[PBE0] ordered Hf0.25Zr0.5Ti0.25O2 (space group Cmm2): theoretical bandgap energy = 4.9 eV
[GW (G0W0@PBE)] diamond (C), ε_[001] = +4.5%, uniaxial: theoretical minimum direct energy gap = 6.852 eV [observed: unstrained C (diamond, Fd-3m): smallest direct gap = 7.3 eV (298 K)]
[PBE] InGa2Bi3 (space group P3m1), (0001)-plane biaxial strain: +0.8%: near-Fermi-level density of states (DOS, window half-width ≈ 0.2 eV) = 0.130 states/eV per atom, strain energy = 0.877 meV per atom, direction-averaged in-plane stress σip (positive for tension) = 0.529 GPa
[PBE] Li2TaSbO6 (space group R-3) (remark: without LO-TO splitting): highest-frequency Γ mode without LO–TO splitting = 815 1/cm